{"compound": "Ni(EtCp)2 adsorbed on Ni/Si-terminated NiSi(111) precovered with 2.6 Si per nm²", "system": "cell cross-section 1.54 nm^2", "method": "r²SCAN+rVV10//rev-vdW-DF2", "remark": "the same calculation in rev-vdW-DF2 missed its lab check on clean surfaces", "adsorption energy (negative if bound) [eV]": -1.76, "change in adsorption energy from the clean surface (positive if weaker) [eV]": 0.26}
{"compound": "amorphous InGaZnO4 cooled from the melt at 270 K/ps", "system": "O atom (bonded to 1 In and 2 Ga; to 1 In, 2 Ga and 1 Zn without the defect; 2.92 Å from the defect) at interstitial H (charge -1; as H on metal; nearest metals Zn at 1.6 Å, Ga at 2.4 Å, Ga at 2.6 Å, Zn at 3.3 Å and Zn at 3.4 Å)", "method": "r²SCAN", "remark": "not checked against measurements; a learned potential made the glass; usually not the lowest form at this charge; includes a lasting rearrangement of the glass; without the cell's charged background, about 0.2 eV higher per unit of positive charge; with the core hole its sign may differ", "initial-state O 1s binding-energy shift (relative to its element's mean in the defect-free film) [eV]": 0.01, "initial-state O 1s binding-energy shift (relative to the same atom without the defect) [eV]": -0.40}
{"compound": "methylated a-SiO2 representing SiOCH, with surface densities of 2.8 nm⁻² for Si-CH3 and 1.4 nm⁻² for OH", "system": "reaction OH* + HCOOH → O2CH* + H2O, simulation cell cross-section 1.45 nm²", "method": "r²SCAN+rVV10", "remark": "this method missed its lab check on barriers; one patch of a glass that a learned potential made; the saddle covers only part of the step; the slab may have a lower form", "activation barrier (from the adsorbed state) [eV]": 0.93, "transition-state energy (relative to the separated reactants) [eV]": 0.15}
{"compound": "the reaction SiHCl2* → SiCl2* + H* on Si-terminated NiSi2(111)", "method": "RPBE//rev-vdW-DF2", "remark": "not checked against measurements", "reaction energy (each species adsorbed separately) [eV]": 0.16}
{"compound": "bare Pt(111) as against amorphous SiO2 with 4.1 × 10¹⁴ OH/cm²", "system": "initial uptake of bis(cyclopentadienyl)dimethylhafnium with no inhibitor, under 10 Pa of precursor", "method": "transition-state theory on optB88-vdW//r²SCAN+rVV10 (no better than guessing on published processes)", "remark": "r2SCAN+rVV10 missed its lab check on sticking probabilities; first steps on ideal surfaces, not a film's selectivity; one patch of a glass that a learned potential made; the slab has a lower form; this approach missed its lab check on selectivity; uptake on Pt(111) may be too high", "log10 of the uptake rate on Pt(111) over that on SiO2 (150 °C)": 0.0, "log10 of the uptake rate on Pt(111) over that on SiO2 (250 °C)": 0.0, "log10 of the uptake rate on Pt(111) over that on SiO2 (350 °C)": 0.0}
{"compound": "zinc-blende AlP", "space_group": "F-43m, no. 216", "system": "Fe_{i}, atoms exchanged with reservoirs of the pure elements", "method": "HSE", "remark": "a lower state may be missing; a hybrid suits this metal reservoir poorly; not checked against measurements", "formation energy with Fermi level in mid gap [eV]": 1.35, "most stable charge with Fermi level in mid gap [e]": 1, "formation energy with Fermi level at valence band top (charge +2) [eV]": -0.45, "formation energy with Fermi level at valence band top (charge +1) [eV]": 0.21, "formation energy with Fermi level at valence band top (charge 0) [eV]": 2.29}
{"compound": "OSG network (SiCOH) of composition Si22C22O33H66 with as many CH3 groups as silicon atoms", "system": "one HF molecule", "method": "transition-state theory on r²SCAN+rVV10", "remark": "not checked against measurements; the glass is a bond-switching model; uncertain by an order of magnitude or more; a real film may be far more permeable; in some cells a lower path may be missing, or one of the path's saddles is unconfirmed, so the barrier may be too low, or the top is approximate, as no saddle converged", "log10 of the permeability in mol/(m s Pa) (dilute gas, 200 °C, median over 5 cells)": -13.3, "log10 of the permeability in mol/(m s Pa) (dilute gas, 400 °C, median over 5 cells)": -13.6}
{"compound": "TiCl4 adsorbed on Si-terminated C49-TiSi2(021) (axes a < c < b)", "method": "rev-vdW-DF2", "remark": "this method missed its lab check", "adsorption energy (negative if bound) [eV]": -0.44, "formation energy (against Ti(s), HCl(g) and H2(g)) [eV]": -5.24}
{"compound": "gaseous HfH(NMe2)3", "system": "name: tris(dimethylamido)hydridohafnium", "method": "PBE0-D3(BJ)//ωB97X-D3(BJ)", "remark": "not checked against measurements", "vertical ionization energy [eV]": 7.62, "adiabatic ionization energy [eV]": 7.12}
{"compound": "SiC", "space_group": "P63mc", "system": "4H polytype, in shear on (11-22) along [11-2-3], other stresses relaxed", "method": "r²SCAN", "true shear stress (at 35% shear strain) [GPa]": 11.2}
{"compound": "H2 adsorbed on Mo(110) precovered with 2.3 PhEt per nm²", "system": "1.75 nm² cell, PhEt: ethylbenzene", "method": "optB88-vdW//rev-vdW-DF2", "remark": "the same calculation in rev-vdW-DF2 missed its lab check on clean surfaces; it may split as it lands", "adsorption energy (negative if bound) [eV]": -0.38}
{"compound": "gas-phase dissociative ionization e⁻ + Ga(tBu)3 → Ga(tBu)2 + tBu⁺ + 2 e⁻", "method": "B2GP-PLYP-D3(BJ)//ωB97X-D3(BJ)", "remark": "not checked against measurements", "thermochemical threshold energy at 0 K [eV]": 9.28}